Simulation summary

Calculations on one impact of a neutral 50 eV Ar atom on bare Cu(111) (incident along the normal, on a line that passes 1.39 Å from Cu at the top and 1.43 Å from Cu at the top, slab at 0 K) with PBEsol on r²SCAN geometries (remark: not checked against measurements; a longer run might end differently; one trajectory, not a mean) yield a net energy change of the relaxed slab plus any departed species at rest, relative to the pristine slab and the free projectile of 2.24 eV. With HSE, we obtain for the (N_O–Ge_Al) defect complex in α-Al₂O₃ (charge +1, spin 1/2, about C1 symmetry, nucleus: Ge with 1 N at 1.85 Å and 5 O at 1.85 to 1.99 Å, part of the defect, 1.85 Å from the atom with the most spin) (remark: the isotropic part lacks core polarization) a ⁷³Ge A-tensor principal component with the smallest absolute value of 18.8 MHz, a ⁷³Ge A-tensor principal component (second largest in magnitude) of 19.1 MHz and a largest-magnitude principal value of the ⁷³Ge hyperfine tensor of 20.0 MHz. Calculations on interstitial H at the Σ9 (221)[1-10] symmetric tilt grain boundary in diamond-cubic Si (most stable interstitial site, charge -1, one solute atom per 1.33 nm²) with r²SCAN (remark: not checked against measurements; no finite-size charge correction; its zero is rough, as the thin grains aren't like the bulk) yield an impurity segregation energy, bulk Si interstitial site as zero (negative = exothermic segregation) of -0.26 eV. With RPBE on r²SCAN geometries, we obtain for Os on Pt's site at the coherent twin boundary on (111) in Pt [Fm-3m] (remark: not checked against measurements; the reference site may not be converged) a segregation energy at the site closest to the fault plane (negative = bound) of -0.026 eV. Calculations on gaseous Te(NEtMe)2⁻ (doublet, anion of: bis(ethylmethylamido)tellurium) with ωB97X-D3(BJ) yield a Hirshfeld charge of the tellurium atom of -0.06 e, a Hirshfeld charge on each ethylmethylamido ligand of -0.47 e, a Hirshfeld atomic spin population of tellurium of 0.48 and a Hirshfeld spin population on each ethylmethylamido ligand of 0.26. With ωB97X-D3(BJ), we obtain for the reactant complex of the gas-phase oxidative addition Rh(hfac)(CO) + HI → RhH(hfac)I(CO) (singlet; hfac: hexafluoroacetylacetonate) an I–H separation for the bond that undergoes scission in the reaction of 1.61 angstrom, an iodine-hydrogen bond order from Mayer analysis for the bond that the reaction breaks of 0.95, a Rh-I internuclear distance for the bond formed in going from reactants to products of 2.58 angstrom, a Mayer bond index of the Rh-I bond that the reaction creates of 0.64, a Rh-H internuclear distance for the bond formed in going from reactants to products of 3.15 angstrom and a Mayer bond index of the Rh-H bond that the reaction creates of 0.00. Calculations on polar o-phase HfO₂ (Pca21, No. 29) with Se at an anion-site fraction of 3.12% (stress-free, Hf32O62Se2 cell) with GGA-PBEsol yield a mean strain-clamped static permittivity, electronic plus ionic of 24.6, a static relative permittivity ε_r along the long axis a at constant strain of 21.7, a static dielectric constant along b at fixed strain of 25.6 and a static k value along the polar c axis at fixed strain of 26.6. With HSE06-D3(BJ)//r²SCAN+rVV10, we obtain for the reaction O-Zr(NMe2)3* + H2O → O-Zr(NMe2)2(OH)* + HNMe2 (co-reactant's ligand exchange; following O-H* + Zr(NMe2)4 → O-Zr(NMe2)3* + HNMe2; the grafted Zr is bonded to two O of the surface) on hydroxylated (1̄11) surface of monoclinic HfO₂, bearing 2.3 terminal and 2.3 bridging OH groups per square nanometre (1.31 nm² cell) (remark: r2SCAN+rVV10 missed its lab check on barriers; the barrier may be largely the molecule's release from another site) a forward reaction barrier from the adsorbed state of 1.40 eV, a relative energy of the transition state (zero = separated reactants) of 0.15 eV and a reverse activation barrier measured from the adsorbed final state of 1.23 eV. Calculations on an H atom (neighbours Zn at 1.67 Å (which has 3 O), Zn at 1.82 Å (3 O); nearest O at 2.52 and 2.82 Å) at an O vacancy holding one H (charge 0; as H on metal; the missing O was bonded to 1 Ga and 3 Zn; nearest metals Zn at 1.8 Å, Zn at 1.9 Å, Ga at 1.9 Å, Ga at 2.9 Å and Zn at 3.0 Å) in a-GaZnO (Ga:Zn = 1:1) with LAK on r²SCAN geometries (remark: a learned potential made the glass; it may ionize in a larger cell; this form is never the stable one in HSE06) yield a site-projected s spin magnetisation (PAW sphere) of 0.041 electrons. Calculations on an isolated slab with 6 metal-atom layers built from bulk P42/nmc HfO₂ in the (101) orientation (indexed on a 3.6 × 3.6 × 5.2 Å cell, with 2 H2O taken up on each face, doped with 2 La for Hf and 1 O vacancy per 45 Å² cell, dopants in the outermost cation layer at the face with the lower vacuum level before doping) with r²SCAN+rVV10 (remark: not checked against measurements; includes the doped film's leaving its phase; includes a lasting rearrangement of the host; sensitive to the arrangement of H) yield a vacuum-level step of the doped film minus that of the undoped film (each as the originally higher-level face minus the other) of 2.39 eV. With HSE, we obtain for Al on Si's site next to interstitial H in ZrSiO4 [I41/amd] (in its lowest form at each charge) (remark: the supercell may bias an open shell's anisotropy; not checked against measurements) a lowest principal value of the defect elastic dipole, q = +1, Fermi energy at the valence-band maximum (expansion positive) of 6.3 eV, a middle principal elastic dipole moment at charge +1, Fermi level at VBM (sign convention: positive expands the crystal) of 7.6 eV and a P_max(q = +1, E_F = E_VBM), largest eigenvalue of the elastic dipole tensor (positive = expansion) of 14.1 eV. With r²SCAN, we obtain for the (Oᵢ–Ti_In) defect complex in bixbyite In₂O₃ (charge +1, on the In site with 6 O at 2.13 to 2.23 Å) a Bader partial charge q on one indium atom lying 3.9 Å from the defect center of 1.94 e and a Bader partial charge q on one oxygen atom lying 4.0 Å from the defect center of -1.28 e.